DFT results

According to r2SCAN+rVV10, one adsorbed Ni atom on an Zn(0001) substrate (remark: the adatom is partly embedded, or the surface buckles under it) has an adatom–Zn bond length (shortest) at the most stable site of 2.16 angstrom, a z<sub>ad</sub> − z<sub>top</sub>(clean) at the lowest-energy site of 1.18 angstrom, a q<sub>Bader</sub> at the most stable adsorption site of -0.23 e and an adatom local spin magnetic moment, magnitude, by Hirshfeld analysis at the energetically most favourable site of 0.00 Bohr magnetons.